First-principles data

RbYO2 (R-3m), N replacing O (NO) | DFT-HSE06 | trap level E_t − E_v (0/−1): 2.48 eV | trap depth E_c − E_t (0/−1): 2.69 eV